Computed values

Task: estimate the r2SCAN result for a Mo interstitial defect in m-ZrO2.
Answer: shortest Mo–O separation, defect charge -2 2.15 Å

Task: estimate the r2SCAN result for a Mo interstitial defect in rhombohedral TiBaO3 (remark: the guest may have taken a host atom's site).
Answer: shortest Mo–O separation, defect charge +6 1.81 Å, shortest Mo–O separation, defect charge +5 1.82 Å, shortest Mo–O separation, defect charge +4 1.87 Å and shortest Mo–O separation, defect charge +3 1.92 Å